Computed values

Calculations on Ca2BaPAs (space group P4mm) (-1.6% biaxial strain in the (100) plane) with DFT-PBE yield a strain energy per atom of 3.646 meV per atom and an average of the two in-plane principal stresses (tension taken as positive) of -0.978 GPa.

Calculations on Ge2SbScTe5 (space group P3m1) (+2.4% biaxial strain in the (0001) plane) with rVV10 yield a strain energy per atom of 7.678 meV per atom and an average of the two in-plane principal stresses (tension taken as positive) of 1.756 GPa.

With DFT-PBE, we obtain for VTa3Ti4C8 (space group C2/m) (-1.2% uniaxial strain along [001]) a strain energy per atom of 2.410 meV per atom and a longitudinal stress in uniaxial tension (+) or compression (−) of -5.845 GPa.

With CHGNet 0.3.0 (machine-learned potential), we obtain for ZnAuMn2 (space group P4/mmm) (-2.25% uniaxial strain along [001]) a strain energy per atom of 1.389 meV per atom and a longitudinal stress in uniaxial tension (+) or compression (−) of -1.407 GPa.

With MEAM (force field), we obtain for TiAl2 (space group Cmmm) (+0.75% uniaxial strain along [001]) a strain energy per atom of 0.344 meV per atom and a longitudinal stress in uniaxial tension (+) or compression (−) of 0.898 GPa.

Calculations on AlGaP2 (space group R3m) (-3% biaxial strain in the (0001) plane) with GFN1-xTB (tight binding) yield a strain energy per atom of 15.44 meV per atom and an average of the two in-plane principal stresses (tension taken as positive) of -3.807 GPa.

With DFT (r2SCAN), we obtain for TiZrPb2O6 (space group I4mm) (-2.4% biaxial strain in the (001) plane) a strain energy per atom of 8.542 meV per atom.

With DFT-PBE, we obtain for Cs2Zn3ZrF12 (space group R-3m) (+2.4% biaxial strain in the (0001) plane) a strain energy per atom of 5.567 meV per atom and an average of the two in-plane principal stresses (tension taken as positive) of 2.017 GPa.

With PET-OMAD-S (machine-learned potential), we obtain for stannite Cu2CdGeSe4 (space group I-42m) (-1.2% biaxial strain in the (001) plane) a strain energy per atom of 1.311 meV per atom and an average of the two in-plane principal stresses (tension taken as positive) of -0.796 GPa.

With PW91, we obtain for Pd2CeSi2 (space group I4/mmm) (-0.8% biaxial strain in the (001) plane) (remark: doubtful: it includes the strain energy of another functional's geometry) a strain energy per atom of 5.810 meV per atom.

With PET-OMAD-S (machine-learned potential), we obtain for Al3P2As (space group P3m1) (-3.6% biaxial strain in the (0001) plane, other dimensions held) a strain energy per atom of 35.47 meV per atom and an average of the two in-plane principal stresses (tension taken as positive) of -8.007 GPa.

Calculations on Ti3HfSi4 (space group Pmn2_1) (-0.5% biaxial strain in the (001) plane) with PW91 yield a strain energy per atom of 0.791 meV per atom and an average of the two in-plane principal stresses (tension taken as positive) of -1.577 GPa.

Calculations on B8 FeO (+4.5% uniaxial strain along [11-20]) with PET-OMat-S (machine-learned potential) (remark: doubtful: it relaxed to a cell whose proportions differ from the given one's by over 8%) yield a strain energy per atom of 5.681 meV per atom and a longitudinal stress in uniaxial tension (+) or compression (−) of 6.591 GPa.

Calculations on NiAs2O6 (space group P-31m) (+1% biaxial strain in the (0001) plane) with MACE-MPA-0 (machine-learned potential) yield a strain energy per atom of 2.809 meV per atom and an average of the two in-plane principal stresses (tension taken as positive) of 4.310 GPa.

Calculations on 3R-MoSe2 (-3% biaxial strain in the (0001) plane, other dimensions held) with DFT (LDA) yield a strain energy per atom of 29.04 meV per atom and an average of the two in-plane principal stresses (tension taken as positive) of -8.370 GPa.

Calculations on a 2D sheet of SnSiS2Se2 (+6% biaxial strain in its plane) with MACE-MPA-0 (machine-learned potential) yield a strain energy per atom of 73.79 meV per atom and an average in-plane stress σ_2D (+ tensile, − compressive) of 4.381 N/m.

Calculations on Sn2Fe3Mo3 (space group Amm2) (+1.2% uniaxial strain along [001]) with MACE-MPA-0 (machine-learned potential) yield a strain energy per atom of 0.615 meV per atom and a longitudinal stress in uniaxial tension (+) or compression (−) of 1.087 GPa.

With PBE+D3(BJ), we obtain for InSn (space group P63/mmc) (-0.5% biaxial strain in the (11-20) plane) a strain energy per atom of 0.197 meV per atom and an average of the two in-plane principal stresses (tension taken as positive) of -0.187 GPa.

Calculations on AlGa7N8 (space group P3m1) (-2% biaxial strain in the (0001) plane) with DFT-PBEsol yield a strain energy per atom of 12.91 meV per atom and an average of the two in-plane principal stresses (tension taken as positive) of -9.318 GPa.

Calculations on Ge2STe (space group Cm) (-2.25% biaxial strain in the (100) plane, other dimensions held) with MACE-MPA-0 (machine-learned potential) yield a strain energy per atom of 7.992 meV per atom and an average of the two in-plane principal stresses (tension taken as positive) of -2.393 GPa.

With GFN1-xTB (tight binding), we obtain for Sn3Ge3Si4 (space group Imm2) (+1.5% uniaxial strain along [010]) a strain energy per atom of 1.335 meV per atom and a longitudinal stress in uniaxial tension (+) or compression (−) of 1.106 GPa.

With PET-OMAD-S (machine-learned potential), we obtain for Sn2Si3Ge5 (space group R3m) (+1.5% uniaxial strain along [0001], other dimensions held) a strain energy per atom of 1.995 meV per atom and a longitudinal stress in uniaxial tension (+) or compression (−) of 1.764 GPa.

With PET-OMat-S (machine-learned potential), we obtain for antiperovskite InY3C (-1.2% biaxial strain in the (110) plane) a strain energy per atom of 4.033 meV per atom and an average of the two in-plane principal stresses (tension taken as positive) of -2.285 GPa.

Calculations on a 2D sheet of AlGaMnS4 (+4.5% uniaxial strain in its plane, at right angles to a shortest lattice vector) with MACE-MPA-0 (machine-learned potential) yield a strain energy per atom of 8.160 meV per atom and a 2D uniaxial stress σ (positive in tension) of 3.306 N/m.